Computed values

BrCl3O4Pb4Sr2 (P1) by r²SCAN+rVV10 → avg. distance from Br to its 2 NNs 3.015 Å
AgAlY (P3m1), Cu_{Ag} defect, 1 in every 18 substituted by r²SCAN+D3(BJ) → N(E) within ~0.4 eV of EF 0.503 states/eV per atom
CsHg2Se4Tl (I222) by vdW-DF2 (remark: doubtful: it includes the strain energy of another functional's geometry) → formation energy from the elements -0.41 eV/atom
BeAg2SnS4 (I-42m) by r2SCAN meta-GGA → computed Eg (direct) 0.790 eV
Hf5S7Se3 (Cm) by rVV10 → formation energy from the elements -1.57 eV/atom
Fe, (0001)-cut slab, thickness ~8 Å, Ag replacing the outermost Fe atoms by r2SCAN meta-GGA (remark: doubtful) → WF 4.68 eV
GePt10Si4(100) surface (C2/m), thickness t = 10.2 Å by r2SCAN meta-GGA → WF 5.34 eV
C2HfTi2(11-20) surface (R-3m), thickness t = 6.3 Å by r2SCAN meta-GGA → WF 3.25 eV
MoV3(001) surface (Cmcm), thickness t = 6.4 Å by HSE06 hybrid DFT → computed band gap 0.00 eV
GeO4Zr (C2/c) by vdW-DF-C09 → computed largest gap near EF 3.886 eV, computed highest occupied to lowest unoccupied eigenvalue gap 3.886 eV
CNP2Ti4 (P-3m1), S_{P} defect, 1 in every 8 substituted by r²SCAN+SOC → substitutional energy -1.14 eV
Cl6Cs2NaTi, (110)-cut slab, thickness ~11 Å, F replacing the outermost Cl atoms by HSE06 hybrid DFT → largest single-site spin moment (m_max) 0.877 Bohr magnetons
CrFrSe2, (11-20)-cut slab, around 8 Å in thickness, indices relative to the ordered structure's axes by MGGAC → largest single-site spin moment (m_max) 3.229 Bohr magnetons
InPt8(100) surface (I4/mmm), thickness t = 12.6 Å by HSE12s (remark: doubtful: it includes the strain energy of another functional's geometry) → γ_surf 2.06 J m-2
Fe3Co4Ni5 (P-4m2), neutral Fe vacancy (next to 6 Co and 6 Ni), 48-atom cell by DFT (PBEsol) → N(E) within ~0.4 eV of EF 0.971 states/eV per atom, spin polarisation near the Fermi level -44.13 %, net spin magnetic moment per cell 67.06 Bohr magnetons, largest single-site spin moment (m_max) 2.732 Bohr magnetons
Ba3MnO9Ti2 (P-3m1), Li_{i}[0] defect, 45-atom host supercell by r2SCAN meta-GGA → max. displacement of host atoms 0.328 Å
B2Ni5Y (Immm), Zr_{Y} defect, 1 in every 4 substituted by r²SCAN+SOC → N(E) within ~0.4 eV of EF 0.511 states/eV per atom
Cu2OTi3(001) surface (P4_132), thickness t = 10.0 Å by vdW-DF-cx → WF 3.45 eV
C5NbTa3Ti (Cm) by DFT (PBEsol) → N(E) within ~0.4 eV of EF 0.301 states/eV per atom
CrN4NbTi2 (P2/m), Hf_{Nb} defect, 1 in every 4 substituted by r2SCAN meta-GGA → N(E) within ~0.4 eV of EF 0.375 states/eV per atom, spin polarisation near the Fermi level 1.28 %, net spin magnetic moment per cell 9.028 Bohr magnetons, largest single-site spin moment (m_max) 2.336 Bohr magnetons
Al9Cu2Ir (P4/mmm), Zn_{Al} defect (site 4 of 4), 1 in every 36 substituted by DFT (PBEsol) → N(E) within ~0.4 eV of EF 0.334 states/eV per atom
B2 InY, Y_{In}[0] defect, 32-atom cell, Y-rich growth conditions by r²SCAN+SOC → ΔEf 0.00 eV
Au4In3Sn3 (P3m1) by revTPSS (remark: doubtful: it includes the strain energy of another functional's geometry) → formation energy from the elements -0.17 eV/atom
Mn4MoV (F-43m), Ti_{Mn} defect, 1 in every 16 substituted by HSE06 hybrid DFT (remark: doubtful: it includes the strain energy of another functional's geometry) → substitutional energy -1.91 eV